{"compound": "LaYRh₆H₂", "space_group": "Fm3̄m", "method": "GGA-PBEsol", "ωln [meV]": 19.9, "London magnetic penetration depth of the defect-free crystal [nm]": 43, "clean-limit coherence length [nm]": 961, "superconducting gap variation over the Fermi surface [%]": 121, "electron–phonon coupling constant times mean square phonon energy [meV²]": 319}
{"compound": "TiTa₆W", "space_group": "R3m", "method": "GGA-PBEsol", "ωln [meV]": 14.1, "London magnetic penetration depth of the defect-free crystal [nm]": 48, "clean-limit coherence length [nm]": 35, "superconducting gap variation over the Fermi surface [%]": 24, "electron–phonon coupling constant times mean square phonon energy [meV²]": 236}
{"compound": "LaIr₂B₂", "space_group": "I4/mmm", "method": "GGA-PBEsol", "ωln [meV]": 20.4, "electron–phonon coupling constant times mean square phonon energy [meV²]": 354}
{"compound": "Sc₂TlC", "space_group": "R3m", "method": "GGA-PBEsol", "ωln [meV]": 13.8, "London magnetic penetration depth of the defect-free crystal [nm]": 68, "clean-limit coherence length [nm]": 786, "electron–phonon coupling constant times mean square phonon energy [meV²]": 309}